* the gas-phase ligand exchange Sn(N(CH3)2)4 + Zn(C2H5)2 → Sn(N(CH3)2)3(C2H5) + Zn(N(CH3)2)(C2H5): transition-state theory with Eckart tunneling on r²SCAN-D4//ωB97X-D3(BJ) (remark: not checked against measurements; overstated, as the saddle lies below the reactants) common logarithm of the high-pressure limiting rate coefficient in cm³ molecule⁻¹ s⁻¹ at 100 °C -14.8, common logarithm of the high-pressure limiting rate coefficient in cm³ molecule⁻¹ s⁻¹ at 200 °C -15.2, common logarithm of the high-pressure limiting rate coefficient in cm³ molecule⁻¹ s⁻¹ at 300 °C -15.3, common logarithm of the high-pressure limiting rate coefficient in cm³ molecule⁻¹ s⁻¹ at 400 °C -15.4
* the gas-phase protolysis PtF6 + HCl → PtClF5 + HF: transition-state theory with Eckart tunneling on PBE0-D3(BJ)//ωB97X-D3(BJ) (remark: the same calculation in ωB97M-V missed its lab check on rates; overstated, as the saddle lies below the reactants; strong spin-orbit coupling is left out) common logarithm of the high-pressure limiting rate coefficient in cm³ molecule⁻¹ s⁻¹ at 100 °C -12.0, common logarithm of the high-pressure limiting rate coefficient in cm³ molecule⁻¹ s⁻¹ at 200 °C -11.7, common logarithm of the high-pressure limiting rate coefficient in cm³ molecule⁻¹ s⁻¹ at 300 °C -11.5, common logarithm of the high-pressure limiting rate coefficient in cm³ molecule⁻¹ s⁻¹ at 400 °C -11.4
* gas-phase reaction Ga(CH₃O)(CH₃)₂ + CH₃OH → Ga(CH₃O)₂(CH₃) + CH₄: transition-state theory with Eckart tunneling on PBE0-D3(BJ)//ωB97X-D3(BJ) (remark: the same calculation in ωB97M-V missed its lab check on rates) common logarithm of the high-pressure limiting rate coefficient in cm³ molecule⁻¹ s⁻¹ at 100 °C -20.5, common logarithm of the high-pressure limiting rate coefficient in cm³ molecule⁻¹ s⁻¹ at 200 °C -19.3, common logarithm of the high-pressure limiting rate coefficient in cm³ molecule⁻¹ s⁻¹ at 300 °C -18.5, common logarithm of the high-pressure limiting rate coefficient in cm³ molecule⁻¹ s⁻¹ at 400 °C -17.8
* gas-phase reaction Nb(CH₃)₃Cl₂ + CH₃OH → Nb(CH₃O)(CH₃)₃Cl + HCl: transition-state theory with Eckart tunneling on PBE0-D3(BJ)//ωB97X-D3(BJ) (remark: the same calculation in ωB97M-V missed its lab check on rates) common logarithm of the high-pressure limiting rate coefficient in cm³ molecule⁻¹ s⁻¹ at 100 °C -17.0, common logarithm of the high-pressure limiting rate coefficient in cm³ molecule⁻¹ s⁻¹ at 200 °C -16.4, common logarithm of the high-pressure limiting rate coefficient in cm³ molecule⁻¹ s⁻¹ at 300 °C -15.9, common logarithm of the high-pressure limiting rate coefficient in cm³ molecule⁻¹ s⁻¹ at 400 °C -15.6
* the gas-phase protolysis Ta(CH3)3Cl2 + HCOOH → Ta(HCOO)(CH3)2Cl2 + CH4: transition-state theory with Eckart tunneling on CCSD(T)//ωB97X-D3(BJ) (remark: the same calculation in ωB97M-V missed its lab check on rates; its basis overbinds saddles with such heavy atoms, so the barrier is probably too low) common logarithm of the high-pressure limiting rate coefficient in cm³ molecule⁻¹ s⁻¹ at 100 °C -16.6, common logarithm of the high-pressure limiting rate coefficient in cm³ molecule⁻¹ s⁻¹ at 200 °C -16.3, common logarithm of the high-pressure limiting rate coefficient in cm³ molecule⁻¹ s⁻¹ at 300 °C -16.1, common logarithm of the high-pressure limiting rate coefficient in cm³ molecule⁻¹ s⁻¹ at 400 °C -16.0
* gas-phase protolysis MoH2Cp2 + CH3CH2OH → MoH(CH3CH2O)Cp2 + H2: transition-state theory with Eckart tunneling on PBE0-D3(BJ)//ωB97X-D3(BJ) (remark: the same calculation in ωB97M-V missed its lab check on rates) common logarithm of the high-pressure limiting rate coefficient in cm³ molecule⁻¹ s⁻¹ at 100 °C -44.6, common logarithm of the high-pressure limiting rate coefficient in cm³ molecule⁻¹ s⁻¹ at 200 °C -38.3, common logarithm of the high-pressure limiting rate coefficient in cm³ molecule⁻¹ s⁻¹ at 300 °C -34.2, common logarithm of the high-pressure limiting rate coefficient in cm³ molecule⁻¹ s⁻¹ at 400 °C -31.2
* gas-phase oxidative addition of N₂H₄ to MoI₄ to form Mo(NH₂)₂I₄: transition-state theory with Eckart tunneling on ωB97M-V//ωB97X-D3(BJ) (remark: this method missed its lab check on rates; a lower saddle may exist; needs a change of spin, so may be far slower; may be far slower at low pressure; a path in another spin may be far faster) decadic logarithm of the infinite-pressure rate coefficient in cm³ s⁻¹ molecule⁻¹ for the triplet route at 100 °C -25.8, decadic logarithm of the infinite-pressure rate coefficient in cm³ s⁻¹ molecule⁻¹ for the triplet route at 200 °C -23.4, decadic logarithm of the infinite-pressure rate coefficient in cm³ s⁻¹ molecule⁻¹ for the triplet route at 300 °C -21.7, decadic logarithm of the infinite-pressure rate coefficient in cm³ s⁻¹ molecule⁻¹ for the triplet route at 400 °C -20.5
* exchange reaction RuCl₄(g) + SiH₂Cl₂(g) → RuHCl₃(g) + SiHCl₃(g): transition-state theory with Eckart tunneling on ωB97M-V//ωB97X-D3(BJ) (remark: not checked against measurements; a ground state's spin is unsure) common logarithm of the high-pressure limiting rate coefficient in cm³ molecule⁻¹ s⁻¹ at 100 °C -23.9, common logarithm of the high-pressure limiting rate coefficient in cm³ molecule⁻¹ s⁻¹ at 200 °C -22.0, common logarithm of the high-pressure limiting rate coefficient in cm³ molecule⁻¹ s⁻¹ at 300 °C -20.8, common logarithm of the high-pressure limiting rate coefficient in cm³ molecule⁻¹ s⁻¹ at 400 °C -19.9
* gas-phase oxidative addition CuCp + H2O → CuHCp(OH): transition-state theory with Eckart tunneling on r²SCAN-D4//ωB97X-D3(BJ) (remark: the same calculation in ωB97M-V missed its lab check on rates; may be far slower at low pressure) common logarithm of the high-pressure limiting rate coefficient in cm³ molecule⁻¹ s⁻¹ at 100 °C -13.6, common logarithm of the high-pressure limiting rate coefficient in cm³ molecule⁻¹ s⁻¹ at 200 °C -13.3, common logarithm of the high-pressure limiting rate coefficient in cm³ molecule⁻¹ s⁻¹ at 300 °C -13.1, common logarithm of the high-pressure limiting rate coefficient in cm³ molecule⁻¹ s⁻¹ at 400 °C -12.9
* gas-phase reaction Ti(OH)₃F + H₂O → Ti(OH)₄ + HF: transition-state theory with Eckart tunneling on CCSD(T)//ωB97X-D3(BJ) (remark: the same calculation in ωB97M-V missed its lab check on rates; its basis overbinds saddles with such heavy atoms, so the barrier is probably too low) common logarithm of the high-pressure limiting rate coefficient in cm³ molecule⁻¹ s⁻¹ at 100 °C -18.6, common logarithm of the high-pressure limiting rate coefficient in cm³ molecule⁻¹ s⁻¹ at 200 °C -17.6, common logarithm of the high-pressure limiting rate coefficient in cm³ molecule⁻¹ s⁻¹ at 300 °C -16.9, common logarithm of the high-pressure limiting rate coefficient in cm³ molecule⁻¹ s⁻¹ at 400 °C -16.4
* gas-phase reaction Mo(cyclo[CH2CHCHCHCHCHCH])(CO)2 + Si(CH3)(OSiH3)3 → Mo(cyclo[CH2CHCHCHCHCHCH])(Si(OSiH3)3)(CH3)(CO)2, second reactant: a molecular model of a methyl; surface modeled: a low-k organosilicate: transition-state theory with Eckart tunneling on PW6B95-D3(BJ)//ωB97X-D3(BJ) (remark: not checked against measurements) common logarithm of the high-pressure limiting rate coefficient in cm³ molecule⁻¹ s⁻¹ at 100 °C -19.3, common logarithm of the high-pressure limiting rate coefficient in cm³ molecule⁻¹ s⁻¹ at 200 °C -19.0, common logarithm of the high-pressure limiting rate coefficient in cm³ molecule⁻¹ s⁻¹ at 300 °C -18.7, common logarithm of the high-pressure limiting rate coefficient in cm³ molecule⁻¹ s⁻¹ at 400 °C -18.5
* exchange reaction SiH₂F₂(g) + AlH₃(g) → SiH₃F(g) + AlH₂F(g): transition-state theory with Eckart tunneling on PW6B95-D3(BJ)//ωB97X-D3(BJ) (remark: not checked against measurements; overstated, as the saddle lies below the reactants) common logarithm of the high-pressure limiting rate coefficient in cm³ molecule⁻¹ s⁻¹ at 100 °C -11.4, common logarithm of the high-pressure limiting rate coefficient in cm³ molecule⁻¹ s⁻¹ at 200 °C -11.8, common logarithm of the high-pressure limiting rate coefficient in cm³ molecule⁻¹ s⁻¹ at 300 °C -12.0, common logarithm of the high-pressure limiting rate coefficient in cm³ molecule⁻¹ s⁻¹ at 400 °C -12.1
* exchange reaction SiH₂ClCH₃(g) + BH₃(g) → SiH₃Cl(g) + BH₂CH₃(g): transition-state theory with Eckart tunneling on r²SCAN-D4//ωB97X-D3(BJ) (remark: not checked against measurements) common logarithm of the high-pressure limiting rate coefficient in cm³ molecule⁻¹ s⁻¹ at 100 °C -19.7, common logarithm of the high-pressure limiting rate coefficient in cm³ molecule⁻¹ s⁻¹ at 200 °C -18.5, common logarithm of the high-pressure limiting rate coefficient in cm³ molecule⁻¹ s⁻¹ at 300 °C -17.7, common logarithm of the high-pressure limiting rate coefficient in cm³ molecule⁻¹ s⁻¹ at 400 °C -17.1
* exchange reaction WHBr₄(g) + SiH₄(g) → WH₂Br₃(g) + SiH₃Br(g): transition-state theory with Eckart tunneling on ωB97M-V//ωB97X-D3(BJ) (ωB97X-V for some structures) (remark: not checked against measurements; strong spin-orbit coupling is left out) common logarithm of the high-pressure limiting rate coefficient in cm³ molecule⁻¹ s⁻¹ at 100 °C -20.2, common logarithm of the high-pressure limiting rate coefficient in cm³ molecule⁻¹ s⁻¹ at 200 °C -18.8, common logarithm of the high-pressure limiting rate coefficient in cm³ molecule⁻¹ s⁻¹ at 300 °C -17.8, common logarithm of the high-pressure limiting rate coefficient in cm³ molecule⁻¹ s⁻¹ at 400 °C -17.1
* the gas-phase oxidative addition Ru(cymene) + CH3OH → RuH(cymene)(CH3O), cymene: p-cymene: transition-state theory with Eckart tunneling on ωB97M-V//ωB97X-D3(BJ) (ωB97X-V for some structures) (remark: this method missed its lab check on rates; needs a change of spin, so may be far slower; another path, which needs no crossing of spins, may set the rate; may be far slower at low pressure) base-10 logarithm of the bimolecular rate constant in cm³ molecule⁻¹ s⁻¹ for the singlet path at 100 °C in the high-pressure limit -15.7, base-10 logarithm of the bimolecular rate constant in cm³ molecule⁻¹ s⁻¹ for the singlet path at 200 °C in the high-pressure limit -15.8, base-10 logarithm of the bimolecular rate constant in cm³ molecule⁻¹ s⁻¹ for the singlet path at 300 °C in the high-pressure limit -15.8, base-10 logarithm of the bimolecular rate constant in cm³ molecule⁻¹ s⁻¹ for the singlet path at 400 °C in the high-pressure limit -15.8
* exchange reaction SiCl(CH₂CH₃)₂(CH₃)(g) + Zn(C₂H₅)₂(g) → SiCl(CH₂CH₃)₃(g) + Zn(C₂H₅)(CH₃)(g): transition-state theory with Eckart tunneling on PW6B95-D3(BJ)//ωB97X-D3(BJ) (remark: not checked against measurements; a lower saddle may exist) common logarithm of the high-pressure limiting rate coefficient in cm³ molecule⁻¹ s⁻¹ at 100 °C -40.9, common logarithm of the high-pressure limiting rate coefficient in cm³ molecule⁻¹ s⁻¹ at 200 °C -35.9, common logarithm of the high-pressure limiting rate coefficient in cm³ molecule⁻¹ s⁻¹ at 300 °C -32.6, common logarithm of the high-pressure limiting rate coefficient in cm³ molecule⁻¹ s⁻¹ at 400 °C -30.3
* ligand-exchange channel leading from SiH(CH₃)₂(N(CH₃)₂) + Al(CH₃)₃ to Si(CH₃)₃(N(CH₃)₂) + AlH(CH₃)₂ in the gas phase: transition-state theory with Eckart tunneling on ωB97M-V//ωB97X-D3(BJ) (remark: not checked against measurements) common logarithm of the high-pressure limiting rate coefficient in cm³ molecule⁻¹ s⁻¹ at 100 °C -27.4, common logarithm of the high-pressure limiting rate coefficient in cm³ molecule⁻¹ s⁻¹ at 200 °C -25.2, common logarithm of the high-pressure limiting rate coefficient in cm³ molecule⁻¹ s⁻¹ at 300 °C -23.8, common logarithm of the high-pressure limiting rate coefficient in cm³ molecule⁻¹ s⁻¹ at 400 °C -22.7
* gas-phase oxidative insertion of Rh(Me-amd)(CO)₂ into PH₃ to form RhH(Me-amd)(PH₂)(CO)₂, Me-amd: N,N'-dimethylacetamidinate: transition-state theory with Eckart tunneling on r²SCAN-D4//ωB97X-D3(BJ) (remark: the same calculation in ωB97M-V missed its lab check on rates; may be far slower at low pressure) common logarithm of the high-pressure limiting rate coefficient in cm³ molecule⁻¹ s⁻¹ at 100 °C -20.7, common logarithm of the high-pressure limiting rate coefficient in cm³ molecule⁻¹ s⁻¹ at 200 °C -19.2, common logarithm of the high-pressure limiting rate coefficient in cm³ molecule⁻¹ s⁻¹ at 300 °C -18.2, common logarithm of the high-pressure limiting rate coefficient in cm³ molecule⁻¹ s⁻¹ at 400 °C -17.5
* the gas-phase protolysis SiH2I2 + CH3C(O)OH → SiH2IOC(CH3)(O) + HI: transition-state theory with Eckart tunneling on PBE0-D3(BJ)//ωB97X-D3(BJ) (remark: the same calculation in ωB97M-V missed its lab check on rates) common logarithm of the high-pressure limiting rate coefficient in cm³ molecule⁻¹ s⁻¹ at 100 °C -21.2, common logarithm of the high-pressure limiting rate coefficient in cm³ molecule⁻¹ s⁻¹ at 200 °C -19.9, common logarithm of the high-pressure limiting rate coefficient in cm³ molecule⁻¹ s⁻¹ at 300 °C -19.1, common logarithm of the high-pressure limiting rate coefficient in cm³ molecule⁻¹ s⁻¹ at 400 °C -18.4
* the gas-phase ligand exchange SiH2Br2 + BH3 → SiH3Br + BH2Br: transition-state theory with Eckart tunneling on r²SCAN-D4//ωB97X-D3(BJ) (remark: not checked against measurements) common logarithm of the high-pressure limiting rate coefficient in cm³ molecule⁻¹ s⁻¹ at 100 °C -17.5, common logarithm of the high-pressure limiting rate coefficient in cm³ molecule⁻¹ s⁻¹ at 200 °C -16.6, common logarithm of the high-pressure limiting rate coefficient in cm³ molecule⁻¹ s⁻¹ at 300 °C -16.0, common logarithm of the high-pressure limiting rate coefficient in cm³ molecule⁻¹ s⁻¹ at 400 °C -15.6
* the gas-phase protolysis NbI5 + CH3CH(CH3)OH → Nb(CH3CH(CH3)O)I4 + HI: transition-state theory with Eckart tunneling on ωB97M-V//ωB97X-D3(BJ) (remark: this method missed its lab check on rates) common logarithm of the high-pressure limiting rate coefficient in cm³ molecule⁻¹ s⁻¹ at 100 °C -15.2, common logarithm of the high-pressure limiting rate coefficient in cm³ molecule⁻¹ s⁻¹ at 200 °C -15.4, common logarithm of the high-pressure limiting rate coefficient in cm³ molecule⁻¹ s⁻¹ at 300 °C -15.4, common logarithm of the high-pressure limiting rate coefficient in cm³ molecule⁻¹ s⁻¹ at 400 °C -15.4
* the gas-phase ligand exchange NbCp(CO)4 + AlH3 → NbH(CO)4 + AlH2Cp: transition-state theory with Eckart tunneling on ωB97M-V//ωB97X-D3(BJ) (remark: not checked against measurements; in ωB97M-V at 300 °C it's limited by the products' separation, so only an upper bound) common logarithm of the high-pressure limiting rate coefficient in cm³ molecule⁻¹ s⁻¹ at 100 °C -39.8, common logarithm of the high-pressure limiting rate coefficient in cm³ molecule⁻¹ s⁻¹ at 200 °C -32.7, common logarithm of the high-pressure limiting rate coefficient in cm³ molecule⁻¹ s⁻¹ at 300 °C -28.1, common logarithm of the high-pressure limiting rate coefficient in cm³ molecule⁻¹ s⁻¹ at 400 °C -24.9
* the gas-phase oxidative addition RuH2(PF3)3 + CH3CH2I → RuH2(C2H5)I(PF3)3: transition-state theory with Eckart tunneling on PBE0-D3(BJ)//ωB97X-D3(BJ) (remark: the same calculation in ωB97M-V missed its lab check on rates; may be far slower at low pressure; backside and radical paths weren't searched) common logarithm of the high-pressure limiting rate coefficient in cm³ molecule⁻¹ s⁻¹ at 100 °C -25.6, common logarithm of the high-pressure limiting rate coefficient in cm³ molecule⁻¹ s⁻¹ at 200 °C -23.6, common logarithm of the high-pressure limiting rate coefficient in cm³ molecule⁻¹ s⁻¹ at 300 °C -22.3, common logarithm of the high-pressure limiting rate coefficient in cm³ molecule⁻¹ s⁻¹ at 400 °C -21.4
* the gas-phase reaction Ru(C2H5)Cp(CO) + Si(NH2)(OSiH3)3 → RuH(NHSi(OSiH3)3)(C2H5)Cp(CO), second reactant: a molecular model of an amino group on oxide; surface modeled: silicon oxynitride: transition-state theory with Eckart tunneling on PW6B95-D3(BJ)//ωB97X-D3(BJ) (remark: not checked against measurements) common logarithm of the high-pressure limiting rate coefficient in cm³ molecule⁻¹ s⁻¹ at 100 °C -26.9, common logarithm of the high-pressure limiting rate coefficient in cm³ molecule⁻¹ s⁻¹ at 200 °C -24.9, common logarithm of the high-pressure limiting rate coefficient in cm³ molecule⁻¹ s⁻¹ at 300 °C -23.7, common logarithm of the high-pressure limiting rate coefficient in cm³ molecule⁻¹ s⁻¹ at 400 °C -22.7